DFT results

CaNiIn<sub>2</sub> [Cmcm, No. 63]; DFT (r2SCAN); lattice constant a 4.310 Å; lattice constant b 10.48 Å; lattice constant c 7.551 Å; density 6.396 g/cm³; mean distance to the nearest neighbour 2.724 Å; shortest distance between two atoms 2.660 Å
Ta<sub>2</sub>VW<sub>3</sub> [P4/mmm, No. 123]; r2SCAN+SOC; density of states within about 0.2 eV of the Fermi level 0.794 states/eV per atom
NiSiSe [Pca2<sub>1</sub>, No. 29]; PET-OMat-S (machine-learned potential); shear modulus (Hill average) 68.84 GPa; Young's modulus (Hill average) 171.7 GPa; Poisson's ratio (Hill average) 0.247; longitudinal speed of sound in a polycrystal 5.886 km/s; transverse speed of sound in a polycrystal 3.410 km/s; elastic Debye temperature 452.0 K
La<sub>2</sub>PdCu<sub>3</sub>Sn<sub>4</sub> [C222, No. 21], Ge<sub>Sn</sub> defect (site 2 of 3), 1 in every 12 substituted; r2SCAN+SOC; substitution energy 0.0 eV
CsK<sub>2</sub>InCl<sub>6</sub> [R3, No. 146], In<sub>i</sub><sup>0</sup> defect, 40-atom host supercell; TASK; calculated widest gap near the Fermi level 2.006 eV; calculated gap between filled and empty levels 1.430 eV
Ag2CrGaO4 [C2/m]; DFT (r2SCAN); lattice constant a 5.144 Å; lattice constant b 2.988 Å; lattice constant c 12.42 Å
Fe<sub>4</sub>RhPt [P2/m, No. 10]; DFT (r2SCAN); volume 13 Å³/atom
Bi<sub>2</sub>Se<sub>3</sub>O<sub>10</sub> [C2/c, No. 15], As<sub>O</sub> defect (site 4 of 5), 1 in every 20 substituted; TPSS (remark: doubtful: it includes the strain energy of another functional's geometry); substitution energy 3.5 eV
MgSnFeF<sub>6</sub> [C2, No. 5], Va<sub>F</sub><sup>0</sup> defect (site 1 of 3), 27-atom host supercell; DFT-PBEsol; net spin moment of the cell 11 μB; largest spin moment on one atom 3.445 μB
TaRh<sub>2</sub> [Cmmm, No. 65], (100) surface, 3.9 Å thin film; DFT (LDA); density of states within about 0.2 eV of the Fermi level 0.861 states/eV per atom
Sr<sub>6</sub>IrRh [Amm2, No. 38], Va<sub>Sr</sub><sup>0</sup> defect (site 2 of 4), 24-atom cell, chemical potentials of the pure elements; DFT (r2SCAN); formation energy 2.0 eV
YPtAg<sub>2</sub> [I4/mmm, No. 139], Va<sub>Ag</sub><sup>0</sup> defect, 36-atom host supercell; MS1; density of states within about 0.4 eV of the Fermi level 0.305 states/eV per atom
LaZn<sub>3</sub>In [C2/m, No. 12], Ga<sub>Zn</sub> defect (4-fold site), 1 in every 18 substituted; PET-OMAD-S (machine-learned potential); substitution energy -0.5 eV
Co<sub>2</sub>RuNiCu<sub>3</sub> [Amm2, No. 38]; PBEsol+DMFT; largest lasting moment of a d shell in the paramagnet 0.712 μB; largest instantaneous moment of a d shell 1.603 μB; mass enhancement of the quasiparticles 1.644
TiRu<sub>4</sub>Al<sub>3</sub> [I4/mmm, No. 139], Va<sub>Al</sub><sup>0</sup> defect (site 2 of 2), 32-atom cell, chemical potentials of the pure elements; hybrid DFT (HSE06) (remark: doubtful: it includes the strain energy of another functional's geometry); formation energy 5.3 eV
LaNiRuGe<sub>2</sub> [I-4m2, No. 119], (100) surface, 6.1 Å thin film; DFT (r2SCAN); density of states within about 0.2 eV of the Fermi level 0.470 states/eV per atom